crystal & space group & system & method & remark & result \\
\hline
ZrO$_{2}$ & P4$_{2}$/nmc & tetragonal structure, uniaxial tension along [100], other stresses relaxed & DFT-r2SCAN & past the first instability in r2SCAN & strain energy at 2.5% tensile strain 5.0 meV per atom; strain energy at 5% tensile strain 18.8 meV per atom; strain energy at 7.5% tensile strain 40.2 meV per atom; strain energy at 10% tensile strain 67.6 meV per atom; strain energy at 12.5% tensile strain 99.4 meV per atom; strain energy at 15% tensile strain 134.0 meV per atom \\
PdSi & Pnma & isostructural with MnP, axes chosen so that b < a < c, pulled parallel to [001], only the axial stress nonzero & DFT-r2SCAN & - & strain energy at 1% tensile strain 0.6 meV per atom; strain energy at 2.5% tensile strain 3.8 meV per atom; strain energy at 5% tensile strain 13.6 meV per atom; strain energy at 7.5% tensile strain 28.7 meV per atom; strain energy at 10% tensile strain 48.5 meV per atom; strain energy at 12.5% tensile strain 71.2 meV per atom \\
BeTe & F$\bar{4}$3m & [100] tensile deformation with full transverse and shear relaxation & DFT-r2SCAN & - & strain energy at 1% tensile strain 0.6 meV per atom; strain energy at 2.5% tensile strain 3.6 meV per atom; strain energy at 5% tensile strain 14.3 meV per atom; strain energy at 7.5% tensile strain 32.2 meV per atom; strain energy at 10% tensile strain 57.1 meV per atom; strain energy at 12.5% tensile strain 88.9 meV per atom \\
Ge & Fd$\bar{3}$m & ordered alloy with Al on 1 of 16 Ge sites, Ge$_{15}$Al (F$\bar{4}$3m), uncharged cell, stretched in the [111] direction with all other strains free to relax & DFT-r2SCAN & - & strain energy at 1% tensile strain 0.9 meV per atom; strain energy at 2.5% tensile strain 5.6 meV per atom; strain energy at 5% tensile strain 22.0 meV per atom; strain energy at 7.5% tensile strain 48.1 meV per atom; strain energy at 10% tensile strain 82.6 meV per atom; strain energy at 12.5% tensile strain 124.3 meV per atom \\
BaF$_{2}$ & Fm$\bar{3}$m & CaF2 prototype, tensile axis ∥ [111], all other σ$_{ij}$ = 0 & DFT-r2SCAN & - & strain energy at 15% tensile strain 70.3 meV per atom; strain energy at 17.5% tensile strain 88.0 meV per atom; strain energy at 20% tensile strain 105.0 meV per atom \\
ZnO & P6$_{3}$mc & wurtzite, uniaxial tension along [10$\bar{1}$1], all other stress components relaxed & DFT-r2SCAN & - & strain energy at 15% tensile strain 95.3 meV per atom; strain energy at 17.5% tensile strain 128.3 meV per atom; strain energy at 18.8% tensile strain 145.8 meV per atom; strain energy at 20% tensile strain 163.6 meV per atom; strain energy at 20.6% tensile strain 172.3 meV per atom \\
CoSi$_{2}$ & Fm$\bar{3}$m & CaF2-type, under pure shear stress on (111) along [1$\bar{1}$0] & DFT-r2SCAN & past the first instability in r2SCAN & E$_{strain}$ at shear strain γ = 35% 286.0 meV per atom; E$_{strain}$ at shear strain γ = 36.8% 321.0 meV per atom; E$_{strain}$ at shear strain γ = 38.5% 357.0 meV per atom; E$_{strain}$ at shear strain γ = 42% 462.6 meV per atom \\
BN & P6$_{3}$/mmc & layered hexagonal structure, (10$\bar{1}$0)[$\bar{1}$2$\bar{1}$0] shear, other stresses relaxed & r2SCAN+rVV10 & - & E$_{strain}$ at shear strain γ = 1.4% 2.0 meV per atom \\
InAs & F$\bar{4}$3m & [210] tensile deformation with full transverse and shear relaxation & DFT-r2SCAN & - & strain energy at 26.2% tensile strain 283.1 meV per atom; strain energy at 27.5% tensile strain 300.2 meV per atom \\
Nb & Im$\bar{3}$m & (112)[11$\bar{1}$] shear loading, all other σ$_{ij}$ = 0 & DFT-r2SCAN & - & E$_{strain}$ at shear strain γ = 1.4% 0.3 meV per atom; E$_{strain}$ at shear strain γ = 3.5% 2.0 meV per atom \\
BaZrO$_{3}$ & Pm$\bar{3}$m & cubic perovskite, uniaxial tensile stress along [100], all other stress components zero & DFT-r2SCAN & past the first instability in r2SCAN & strain energy at 20% tensile strain 271.7 meV per atom; strain energy at 22.5% tensile strain 319.3 meV per atom; strain energy at 25% tensile strain 366.7 meV per atom; strain energy at 27.5% tensile strain 413.3 meV per atom \\
IrAl$_{3}$ & P6$_{3}$/mmc & Na$_{3}$As prototype, fully relaxed shear in the (01$\bar{1}$0)[2$\bar{1}$$\bar{1}$0] slip system & DFT-r2SCAN & - & E$_{strain}$ at shear strain γ = 1.4% 0.4 meV per atom; E$_{strain}$ at shear strain γ = 3.5% 2.4 meV per atom; E$_{strain}$ at shear strain γ = 7% 11.0 meV per atom; E$_{strain}$ at shear strain γ = 10.5% 25.8 meV per atom; E$_{strain}$ at shear strain γ = 14% 46.8 meV per atom; E$_{strain}$ at shear strain γ = 17.5% 74.9 meV per atom \\
W$_{5}$Si$_{3}$ & I4/mcm & W$_{5}$Si$_{3}$-type crystal, [100] tensile test, cell otherwise free to relax & DFT-r2SCAN & - & strain energy at 15% tensile strain 218.5 meV per atom; strain energy at 17.5% tensile strain 268.9 meV per atom; strain energy at 20% tensile strain 318.8 meV per atom; strain energy at 22.5% tensile strain 367.7 meV per atom; strain energy at 25% tensile strain 415.1 meV per atom \\
Si & Fd$\bar{3}$m & ordered alloy with N on 1 of 16 Si sites, Si$_{15}$N (R3m), uncharged cell, pure shear stress on (111) along [11$\bar{2}$], other stresses zero & DFT-r2SCAN & the structure may change to another form before the highest stress; the cell distorts with no load, and only one orientation of that was followed & E$_{strain}$ at shear strain γ = 37.6% 185.1 meV per atom \\
Ni2Si & Pnma & Co2Si-type structure, axes b < a < c, in tension along [100], other stresses relaxed & DFT-r2SCAN & - & strain energy at 6.6% tensile strain 13.7 meV per atom; strain energy at 6.9% tensile strain 14.6 meV per atom; strain energy at 7.2% tensile strain 15.5 meV per atom; strain energy at 7.5% tensile strain 16.5 meV per atom; strain energy at 10% tensile strain 23.1 meV per atom \\
V$_{2}$AlC & P6$_{3}$/mmc & MAX phase, [2$\bar{1}$$\bar{1}$0] uniaxial tension, transverse stresses relaxed & DFT-r2SCAN & run without spin, though a magnetic state lies lower at the highest stress; past the first instability in r2SCAN & strain energy at 20% tensile strain 295.0 meV per atom; strain energy at 22.5% tensile strain 352.1 meV per atom; strain energy at 25% tensile strain 409.1 meV per atom; strain energy at 27.5% tensile strain 459.6 meV per atom \\
KTaO3 & Pm-3m & cubic perovskite structure, in tension along [110], other stresses relaxed & DFT-r2SCAN & run without spin, though a magnetic state lies lower at the highest stress; past the first instability in r2SCAN & strain energy at 1% tensile strain 1.2 meV per atom; strain energy at 2.5% tensile strain 7.3 meV per atom; strain energy at 5% tensile strain 28.7 meV per atom; strain energy at 7.5% tensile strain 63.1 meV per atom; strain energy at 10% tensile strain 109.6 meV per atom; strain energy at 12.5% tensile strain 167.3 meV per atom \\
GeTe & R3m & polar rhombohedral structure, in hydrostatic tension & DFT-r2SCAN & - & stored elastic energy at 0.8% mean normal strain 1.4 meV per atom; stored elastic energy at 2% mean normal strain 7.4 meV per atom; stored elastic energy at 3% mean normal strain 14.9 meV per atom; stored elastic energy at 3.5% mean normal strain 19.2 meV per atom; stored elastic energy at 4% mean normal strain 23.5 meV per atom; stored elastic energy at 4.4% mean normal strain 27.2 meV per atom \\
GaAs & F$\bar{4}$3m & ordered alloy with Al on 1 of 8 Ga sites, Ga$_{7}$AlAs$_{8}$ (F$\bar{4}$3m), uncharged cell, pure shear stress on (111) along [11$\bar{2}$], other stresses zero & DFT-r2SCAN & - & E$_{strain}$ at shear strain γ = 1.4% 0.6 meV per atom; E$_{strain}$ at shear strain γ = 3.5% 3.3 meV per atom; E$_{strain}$ at shear strain γ = 7% 12.7 meV per atom; E$_{strain}$ at shear strain γ = 10.5% 27.5 meV per atom; E$_{strain}$ at shear strain γ = 14% 46.9 meV per atom; E$_{strain}$ at shear strain γ = 17.5% 70.2 meV per atom \\
CuBe & Pm$\bar{3}$m & [110] tensile deformation with full transverse and shear relaxation & DFT-r2SCAN & past the first instability in r2SCAN & strain energy at 22.5% tensile strain 255.5 meV per atom; strain energy at 25% tensile strain 299.2 meV per atom \\
WC & P$\bar{6}$m2 & WC prototype, fully relaxed shear in the (11$\bar{2}$2)[$\bar{1}$$\bar{1}$23] slip system & DFT-r2SCAN & - & E$_{strain}$ at shear strain γ = 21% 499.0 meV per atom; E$_{strain}$ at shear strain γ = 24.5% 668.9 meV per atom; E$_{strain}$ at shear strain γ = 28% 852.7 meV per atom; E$_{strain}$ at shear strain γ = 31.5% 1038.8 meV per atom \\
BAs & F$\bar{4}$3m & (110)[1$\bar{1}$0] shear loading, all other σ$_{ij}$ = 0 & DFT-r2SCAN & - & E$_{strain}$ at shear strain γ = 42% 654.2 meV per atom; E$_{strain}$ at shear strain γ = 45.5% 738.8 meV per atom; E$_{strain}$ at shear strain γ = 49% 822.8 meV per atom \\
AuSn & P6$_{3}$/mmc & NiAs prototype, fully relaxed shear in the (10$\bar{1}$0)[$\bar{1}$2$\bar{1}$0] slip system & DFT-r2SCAN & past the first instability in r2SCAN & E$_{strain}$ at shear strain γ = 31.5% 90.6 meV per atom; E$_{strain}$ at shear strain γ = 33.2% 99.1 meV per atom; E$_{strain}$ at shear strain γ = 35% 107.6 meV per atom \\
CoAl & Pm$\bar{3}$m & under [100] uniaxial compressive stress & DFT-r2SCAN & run without spin, though a magnetic state lies lower at the highest stress; past the first instability in r2SCAN & strain energy at 20% compressive strain 742.8 meV per atom; strain energy at 22% compressive strain 940.4 meV per atom; strain energy at 24% compressive strain 1165.6 meV per atom; strain energy at 26% compressive strain 1425.7 meV per atom; strain energy at 28% compressive strain 1728.9 meV per atom; strain energy at 30% compressive strain 2086.8 meV per atom \\